Formula; Case; Theory; Remark; Initial-state average ICOHP of the back bonds to Ti left unbroken, for surface O that gains 1 added H neighbors [eV]; Final-state average ICOHP of the unbroken back bonds to Ti of surface O atoms having 1 added H neighbours [eV]
(001)-oriented anatase-phase TiO2 with HF adsorbed on its previously bare surface at an areal density of 0.8 nm⁻²; lateral cell area of 1.28 nm²; r2SCAN+rVV10; "a rebuilt layer, which a real surface needn't reach; from a provisional projection; the starting surface has a lower form"; -7.91; -6.46